Au5Ag5Pt2 (#12) by r2SCAN -> field gradient Vzz (Pt) -2.92 ×10²¹ V/m², field gradient's asymmetry (Pt) 0.21